DFT results

Crystal & Symmetry & Case & Method & Remark & Result \\
\hline
Sb2S3 & - & sheet, +4.8% uniaxial strain along a shortest lattice vector & PET-MAD-S 1.6 (machine-learned potential) & - & elastic strain energy 9.886 meV per atom; 2D uniaxial stress σ (positive in tension) 2.607 N/m \\
Cs3Ag3Bi2 & P-6m2 & - & PET-OMAD-S (machine-learned potential) & without LO-TO splitting & top zone-centre optical mode 138 cm-1 \\
Ba3HfZr2O9 & Cmmm & - & revPBE & doubtful: it includes the strain energy of another functional's geometry & formation energy per atom -3.1 eV per atom \\
Ge$_{5}$Si$_{9}$ & R3m & +3% biaxial (10-10) strain at constant perpendicular cell length & PBE & - & elastic strain energy 22.21 meV per atom; half-trace of the in-plane stress tensor (compression negative) 5.147 GPa \\